{"compound": "Y-Zr-Ga compound YZrGa3", "space_group": "Cmcm", "system": "(010) face", "method": "r²SCAN", "surface energy [J/m^2]": 1.61}
{"compound": "(211) A15 Nb3Ga surface", "method": "r²SCAN", "surface energy [J/m^2]": 2.03}
{"compound": "(100) LiBa3Ti5Ta3O21 surface", "space_group": "Cmc21", "method": "r²SCAN", "surface energy [J/m^2]": 1.25}
{"compound": "Ag2ZrF7 (silver zirconium fluoride)", "space_group": "C2/c", "system": "(001) face", "method": "r²SCAN+rVV10", "surface energy [J/m^2]": 0.52}
{"compound": "27R-SiC", "space_group": "R3m", "system": "(01-12) surface", "method": "r²SCAN", "remark": "may be polar", "surface energy [J/m^2]": 3.28, "measured": "SiC (phase not stated): mean surface energy 2.8 J/m² (ceramic)"}
{"compound": "Sc3TaCo4", "space_group": "P4/mmm", "system": "(104) surface", "method": "r²SCAN", "surface energy [J/m^2]": 2.05}
{"compound": "(01-12) YCr(BO3)2 surface", "space_group": "R-3", "method": "r²SCAN", "surface energy [J/m^2]": 1.19}
{"compound": "(001) Ca2OS surface", "space_group": "Pmmn", "method": "r²SCAN", "surface energy [J/m^2]": 0.57}
{"compound": "Sc2TiN3 (scandium titanium nitride)", "space_group": "C2/m", "system": "(131) face", "method": "r²SCAN", "surface energy [J/m^2]": 1.39}
{"compound": "Y3ZnN (yttrium zinc nitride)", "space_group": "Pm-3m", "system": "(110) face", "method": "r²SCAN", "surface energy [J/m^2]": 1.24}
{"compound": "RbSmSe4 (rubidium samarium selenide)", "space_group": "P4/nbm", "system": "(111) face", "method": "r²SCAN+rVV10", "surface energy [J/m^2]": 0.55}
{"compound": "PrZn2P2 (praseodymium zinc phosphide)", "space_group": "P-3m1", "system": "(10-12) face", "method": "r²SCAN", "surface energy [J/m^2]": 0.65}
{"compound": "HgIn2Te2 (mercury indium telluride)", "space_group": "P21/m", "system": "(012) face", "method": "r²SCAN+rVV10", "surface energy [J/m^2]": 0.38}
{"compound": "Hf2ZrN4 (hafnium zirconium nitride)", "space_group": "Pnma", "system": "(101) face", "method": "r²SCAN", "surface energy [J/m^2]": 1.85}
{"compound": "BaCuSi2O6", "space_group": "I4/mmm", "system": "(001) surface", "method": "r²SCAN", "surface energy [J/m^2]": 0.60}
{"compound": "Pd-Cd compound Pd5Cd3", "space_group": "I4/mmm", "system": "(114) face", "method": "r²SCAN+rVV10", "surface energy [J/m^2]": 1.51}